{"formula": "Cu3Se2", "sg": "Cm", "case": "neutral Cu vacancy (7-fold site), 30-atom cell", "xc": "r²SCAN", "remark": "doubtful", "electronic density of states near the Fermi level (within about 0.4 eV) [states/eV per atom]": 0.603}